[r²SCAN+rVV10] monoclinic Y4CoAt5 (#12): zz component of the Co electric-field-gradient tensor in its principal axis system = -3.97 ×10²¹ V/m², cobalt electric field gradient (EFG) asymmetry parameter = 0.55, magnitude of the Co quadrupole coupling constant = 40.3 MHz, frequency of the uppermost Co NQR line = 8.37 MHz
[r2SCAN] cubic Ag2ZnGa intermetallic (#225): N(EF) = 0.19 per eV per atom
[HSE06] Y8Te4SeS3 (R-3m): computed band gap Eg = 0.00 eV
[r2SCAN] Na8AuHg2 (C2/m): N(EF) = 0.36 per eV per atom
[r2SCAN] orthorhombic hafnium silicide (HfSi) (#63): mean Bader effective charge QB of Hf = 1.34 e, mean Bader effective charge QB of Si = -1.34 e
[r²SCAN+rVV10] La6CAs2 (P21/c): La 5d electron count per atom (filled states) = 2.1, La 4f electron count per atom (filled states) = 0.2, occupied La 4f band center relative to the Fermi level = -1.50 eV, C 2p electron count per atom (filled states) = 3.0, occupied C 2p band center relative to the Fermi level = -2.02 eV, As 4s electron count per atom (filled states) = 1.5
[r2SCAN] cubic Li15Au4 intermetallic (#220): interband part of Im ε(ω) at a photon energy of 3 eV = 1.0, interband part of Im ε(ω) at a photon energy of 5 eV = 3.2
[r²SCAN shifted to the HSE06 gap] rhombohedral LiCd2IO6 (#148): real part of the refractive index at 589 nm with the electric field perpendicular to c = 1.99, n (E ∥ c, λ = 589 nm) = 1.97
[r2SCAN] hexagonal magnesium oxide (MgO) (#186): NN Mg–O separation = 1.97 Å
[r²SCAN shifted to the HSE06 gap] triclinic TaSeO5 (#1): n(589 nm) at 33° from c = 1.85, 589 nm refractive index along an indicatrix axis inclined at 22° to a = 1.91, n(589 nm) at 63° from c = 1.97
[r2SCAN] cubic rubidium sodium cadmium fluoride (Rb4NaCd3F12) (#229): cadmium electric field gradient (EFG) asymmetry parameter = 0.00
[r2SCAN] tetragonal CaIn6Ga intermetallic (#123): hyperbolic bandwidth = 0.00 eV, average interband dielectric loss factor ε″ over the 800–2500 nm band = 75
[r2SCAN] orthorhombic Ba2CaAlSn2 intermetallic (#72): N(EF) = 0.52 per eV per atom
[r2SCAN] orthorhombic CaAg6Zn6 intermetallic (#71): ρλ product along the least favorable axis = 13.2 ×10⁻¹⁶ Ω m²
[r2SCAN] orthorhombic Pt2TiIn intermetallic (#59): reflectance (λ = 450 nm) = 50 %, reflectance (λ = 550 nm) = 48 %, reflectance (λ = 633 nm) = 51 %, reflectance (λ = 650 nm) = 52 %
[r²SCAN+rVV10] monoclinic rubidium uranium iodide (RbUI4) (#12): effective mass of electrons along the crystallographic b axis = 0.56 m0, effective mass of electrons at an angle of 4° to the crystallographic a axis = 3.2 m0, me* at 4° from the ab-plane normal = 44 m0
[r2SCAN] orthorhombic SrMg4Ga intermetallic (#63): Ga 4s electron count per atom (filled states) = 1.7, occupied Ga 4s band center relative to the Fermi level = -6.25 eV, Ga 4p electron count per atom (filled states) = 3.9, occupied Ga 4p band center relative to the Fermi level = -1.94 eV
[r²SCAN+U] NiPtO3 (R-3): absolute value of the spin moment μS at the Ni site (SOC included) = 1.66 Bohr magnetons
[r2SCAN] monoclinic calcium zinc germanide (Ca2Zn2Ge) (#12): shortest Zn–Zn distance = 2.55 Å, NN Zn–Ge separation = 2.56 Å, NN Ca–Zn separation = 3.02 Å
[r2SCAN] CaPt3AuB (P6/mmm): formation energy per atom = -0.75 eV atom⁻¹
[r2SCAN] MgInGa4 (Immm): ρλ product along the least favorable axis = 15.2 ×10⁻¹⁶ Ω m²
[r2SCAN] Mg2Ni3Ge2 (R3m): L* value = 72, a* coordinate in CIELAB color space = 3, CIELAB b* (+ yellow, − blue) = 14, C* (CIELAB color) = 14
[r2SCAN] La2Pt6AlB (I4mm): L* value = 79, a* coordinate in CIELAB color space = 2, CIELAB b* (+ yellow, − blue) = 2, C* (CIELAB color) = 3
[HSE06] monoclinic sodium cadmium iridium chloride (Na2CdIrCl8) (#10): highest Ir on-site moment magnitude within atom-centered spheres = 0.57 Bohr magnetons